DFT results

r2SCAN gives a bismuth atom occupying a niobium lattice site in palmierite-type Ba3Nb2O8 (on 1 of 4 sublattice sites) a ΔE_sub of 8.15 eV. PBEsol predicts that an aluminum atom occupying a nickel lattice site in NiTeO in P4/nmm (on 1 of 8 sublattice sites) has a ΔE_sub of -3.85 eV. optB88-vdW predicts that an iron atom occupying a chromium lattice site in MoCr4Pt in F-43m (on 1 of 16 sublattice sites) (remark: doubtful) has a ΔE_sub of -0.18 eV. vdW-DF2 predicts that S substituting for Te (3-fold site) in RuFeTe4 in P2/m (1 in 16) has a ΔE_sub of -0.11 eV.